| formula | symmetry | theory | ΔEf [eV atom⁻¹] | experiment |
|---|---|---|---|---|
| In7Te10 | R32 | r2SCAN+rVV10 | -0.4 | - |
| CaHg2Se2S | Cmc2_1 | r2SCAN+rVV10 | -0.8 | - |
| LaY31Ag32 | Im-3m | DFT (r2SCAN) | -0.3 | - |
| LaTe3 | Cmcm | r2SCAN+rVV10 | -1.3 | - |
| Mg3TeO6 | P2_1/c | DFT (r2SCAN) | -2.3 | - |
| CdI2-type GeI2 | P-3m1 | rev-vdW-DF2 | -0.3 | formation enthalpy -88.002 kJ/mol (298 K) |
| Zr3CoGe2 | Pnma | DFT (r2SCAN) | -0.7 | - |
| Cu2MgSiSe4 | I-4 | r2SCAN+rVV10 | -0.6 | - |
| Na3La9O3(BO3)8 | P-62m | DFT (r2SCAN) | -3.2 | - |
| SrPt3Ag2 | P6/mmm | DFT (r2SCAN) | -0.5 | - |
| kyawthuite (BiSbO4) | - | r2SCAN+rVV10 | -1.6 | - |
| Ti5TaC5 | C2/m | DFT (PBEsol) | -0.9 | - |